Calculated properties

trigonal CeCl₆InSr (P-31c, #163) was studied in hybrid DFT (HSE06), where its computed band gap equals 4.45 eV.

Within r²SCAN+rVV10, Ba(NH3)2S2 (P-1) is found to have an E_form of -0.72 eV atom⁻¹.

Within DFT (r2SCAN), LaBiO3 (P21/c) is found to have an energy above the convex hull of 130 meV per atom, a cohesive energy of the solid of 5.35 eV atom⁻¹, a volumetric mass density of 7.69 g/cm^3 and a spin-orbit-corrected formation energy per atom of -2.320 eV atom⁻¹.

Within DFT (r2SCAN), orthorhombic Ca₂Ge₂In₃ (Cmmm, #65) is found to have a density of states at the Fermi level of 0.39 per eV per atom.

triclinic Cl₂CuSe₆ (P-1, #2) was studied in r²SCAN+rVV10 shifted to the HSE06 gap, where its n∞ equals 2.77, its optical dielectric constant equals 7.65, its 589 nm refractive index equals 2.75, its long-wavelength birefringence equals 0.726, its birefringence (λ = 589 nm) equals 0.972 and its absorption threshold for vertical transitions at α = 1 μm⁻¹ equals 1.44 eV.

rhombohedral BiMg₂O₆Zr (R3, #146) was studied in DFT (r2SCAN), where its E_form equals -2.56 eV atom⁻¹.

Within DFT (r2SCAN), tetragonal GeRu₅Si₂Zr₂ (P4/mbm, #127) is found to have a ρλ along the worst axis of 95.1 ×10⁻¹⁶ Ω m².

Within r²SCAN+rVV10, K5AsS4F2 (Amm2) is found to have an effective mass of electrons of 1.10 m0.

Within r²SCAN+U, monoclinic Co₆F₁₁O (Cm, #8) is found to have an electron effective mass along the c axis of 12 m0.

Within DFT (r2SCAN), tetragonal CrRu₂Zn (P4/mmm, #123) is found to have a ρλ along the worst axis of 21.6 ×10⁻¹⁶ Ω m² and a spin polarization P of the electric current of -5 %.

tetragonal GdLaO₂Sb₂Zn₂ (P4mm, #99) was studied in DFT (r2SCAN), where its magnitude of the Gd spin magnetic moment with spin-orbit coupling equals 6.84 Bohr magnetons.

ScTaB4 (Immm) was studied in DFT (r2SCAN), where its DOS at EF with SOC equals 0.11 per eV per atom and its spin-orbit-corrected cohesive energy E_coh equals 6.99 eV atom⁻¹.

Cs2AgScF6 (Fm-3m) was studied in r²SCAN with spin–orbit coupling, where its energy separation of the spin-split valence bands equals 0.00 meV, its VB spin-splitting coefficient α equals 0.00 eV Å, its CB spin splitting equals 0.00 meV and its CB spin-splitting coefficient α equals 0.00 eV Å.

Within hybrid DFT (HSE06), monoclinic C₁₁H₁₆Cl₃N₃OV (P2₁, #4) is found to have a computed smallest valence-to-conduction band separation at the same k-point of 4.17 eV.

Within DFT (r2SCAN), tetragonal Cu₃Ga₄La₂Sn (P-4m2, #115) is found to have a DOS at EF with SOC of 0.37 per eV per atom.

Within DFT (r2SCAN), orthorhombic FeGaMg₁₄ (Amm2, #38) is found to have a net magnetization of 0.00 μB per atom.